Simulation summary

We ran r²SCAN+rVV10 on a single Ir adatom at an A step (with a square microfacet), with Si in every second site of its edge, of Ir(111) (remark: this method missed its lab check on barriers; the added element's arrangement is assumed) and found that its migration barrier along the step bottom, by hopping is 1.314 eV, its hopping barrier for interlayer transport down the step, measured from the upper-edge site is 0.199 eV and its interlayer diffusion barrier by the exchange (push-out) mechanism, from the upper step edge is 0.056 eV.
We ran r²SCAN+rVV10 on a single iridium adatom at a close-packed step of Ta(110) (remark: this method missed its lab check on barriers; the slab's magnetism may be an artefact) and found that its migration barrier along the step bottom, by hopping is 0.693 eV.